{"compound": "gaseous BH3(NH3)⁺", "system": "doublet, cation of: amminetrihydridoboron", "method": "ωB97X-D3(BJ)", "highest Hirshfeld spin population on one lone H on the central B": 0.22, "Hirshfeld spin population on the ammine ligand": 0.06}
{"compound": "gaseous BH3(SMe2)⁺", "system": "doublet, cation of: (dimethyl sulfide)trihydridoboron", "method": "ωB97X-D3(BJ)", "highest Hirshfeld spin population on one lone H on the central B": 0.22, "Hirshfeld spin population on the dimethyl sulfide ligand": 0.12}